Simulation summary

HSE12 run on stannite-type copper zinc silicon sulfide, substitutional Te impurity at the S site (Te_S), 1/16 substitution finished: theoretical largest Eg near the Fermi energy = 2.408 eV, theoretical energy gap between occupied and unoccupied states = 2.408 eV; vs experimental value: undoped Cu2ZnSiS4 (orthorhombic, wurtzite-derived, Pmn21): band gap 3.04 eV